Simulation summary

* Pm-3m ScPt(110) on I-42m Zr3GeO8(101): r2SCAN+rVV10 shortest distance across 1.99 Å, interface dipole 0.93 eV
* crystalline Mo3Ta/a-ZrO2 interface, interfacial oxygen 7 nm⁻²: r2SCAN (remark: a learned potential made the glass) work function of the parted electrode 4.643 eV, unrelaxed work of separation 3.167 J/m²
* NbIr(100)/Ho2O2Se(01-11) interface: r2SCAN+rVV10 with HSE06 band edges (remark: this method failed a lab check: a barrier's change between two metals on one substrate; 4f levels left out) electron barrier 1.17 eV, hole barrier 1.79 eV
* Al0.125Ga0.875P0.5Sb0.5/Ge, strained to Ge (110): HSE06 + SOC hole barrier from the first layer into the second -0.273 eV, computed first layer's gap 1.043 eV, computed second layer's gap 0.716 eV
* N substituting for Ge or Si at the Si0.75Ge0.25/Si(001) heterointerface, 1.69 x 10^14 cm^-2: r2SCAN (remark: another sort of site lies lower; the alloy is an ordered stand-in; a nearly equal site gives another shift) energy relative to the main interface site (in place of Ge, in the interior of Si0.75Ge0.25) 0.02 eV
* Cr3V/a-ZrO2 interface: r2SCAN (remark: a learned potential made the glass) work function of the parted electrode 3.954 eV, unrelaxed work of separation 3.339 J/m²
* cubic CdSe(110)/NaI(100) interface: r2SCAN+rVV10 work of separation 0.19 J/m², shortest distance across 3.06 Å, interface dipole 0.59 eV
* AlGaAs2(100) [zincblende (110)]/ZnSe(110): r2SCAN+rVV10 with HSE06 band edges (remark: not checked against measurements) valence offset (film less substrate) 0.91 eV, conduction offset (film less substrate) 0.32 eV
* Fm-3m NdS(100) on P42/nmc HfO2(001): r2SCAN+rVV10 with HSE06 band edges (remark: this method failed a lab check: a barrier's change between two metals on one substrate; 4f levels left out) electron barrier 1.33 eV, hole barrier 4.97 eV
* ThP(100)/Cu2WS4(001) interface: r2SCAN+rVV10 with HSE06 band edges (remark: this method failed a lab check: a barrier's change between two metals on one substrate) electron barrier 0.37 eV, hole barrier 1.94 eV
* CrN(100)/Te(10-10) interface: r2SCAN+rVV10 work of separation 0.70 J/m², shortest distance across 2.52 Å, interface dipole -0.25 eV
* In0.25Al0.75As/In0.5625Ga0.4375As on InP(001): HSE06 + SOC electron barrier from the first layer into the second -0.816 eV, hole barrier from the first layer into the second -0.336 eV, computed first layer's gap 1.753 eV, computed second layer's gap 0.601 eV
* ScNi2Ga contact on AlSb(110): r2SCAN interface energy 0.02 J/m²
* GaSb/AlSb0.8125As0.1875, strained to GaSb (110): HSE06 + SOC electron barrier from the first layer into the second 0.352 eV, hole barrier from the first layer into the second 0.543 eV, computed first layer's gap 0.593 eV, computed second layer's gap 1.489 eV
* Li(110)/MoN(10−11): r2SCAN+rVV10 (remark: this method failed its lab check) work of separation 2.50 J/m², work of adhesion (at most twice the metal's surface energy) 1.10 J/m², contact angle 0 degrees
* Ag(001) on Li3PO4(110) (lithiophosphate structure): r2SCAN+rVV10 (remark: this method failed a lab check: a work of adhesion's change between two substrates) work of separation 0.40 J/m², work of adhesion (at most twice the metal's surface energy) 0.40 J/m², contact angle 134 degrees
* R-3m MgAl2Se4(0001) on Imma Ca3GeO(110): r2SCAN+rVV10 work of separation 0.49 J/m², shortest distance across 1.82 Å, interface dipole 0.09 eV
* monolayer SnS2 on ZrC(100): r2SCAN+rVV10 with HSE06 band edges (remark: the sheet didn't stay whole; this method failed a lab check: a barrier's change between two contacts, against spectra) electron barrier 0.206 eV, hole barrier 2.258 eV
* Tc(0001)/AgScO2(01-12) interface: r2SCAN+rVV10 with HSE06 band edges (remark: this method failed a lab check: a barrier's change between two metals on one substrate) electron barrier 1.10 eV, hole barrier 2.42 eV
* RbF(100)/Lu2Si2O7(110): r2SCAN+rVV10 with HSE06 band edges valence offset (film less substrate) -1.84 eV, conduction offset (film less substrate) -0.82 eV
* Ga0.1875Al0.8125Sb/Ga0.3125In0.6875As, strained to InAs (001): HSE06 + SOC electron barrier from the first layer into the second -1.318 eV, hole barrier from the first layer into the second 0.188 eV, computed first layer's gap 1.335 eV, computed second layer's gap 0.205 eV
* monoclinic Ga2O3(100)/TiPtGe(100) interface: r2SCAN+rVV10 work of separation 0.89 J/m², shortest distance across 2.27 Å, interface dipole -0.12 eV
* ScAlN2(100) [wurtzite (11-20)]/Sb2AsS2(20-1): r2SCAN+rVV10 with HSE06 band edges valence offset (film less substrate) -1.04 eV, conduction offset (film less substrate) 2.56 eV
* Se-doped Er3Si5(11-21)/Si(001) interface (Se on Si site), 1.69 x 10^14 cm^-2: HSE06 (remark: another sort of site lies lower; a coarse k-mesh; a lone dopant may differ; an idealized interface; the same calculation in r2SCAN failed its lab check) shift of the electron barrier (doped less clean) -0.33 eV